First-principles data

[harmonic transition-state theory on RPBE//rev-vdW-DF2] the reaction Ru(chd)(CO)3* → Ru(CO)3* + chd* on Ru(10-15) precovered with 5.9 NH per nm², 1.69 nm² cell, chd: 1,3-cyclohexadiene (remark: the layer rearranges into a higher form than its reference, and a lower one may exist; an adsorbed state may be short-lived; the search may have missed a lower arrangement of the layer; DFT didn't follow the whole path; may be too fast, as any rise to the separated fragments isn't counted): log10 of the forward rate constant in s⁻¹ (200 °C) = -7.6, log10 of the forward rate constant in s⁻¹ (300 °C) = -4.0, log10 of the forward rate constant in s⁻¹ (400 °C) = -1.5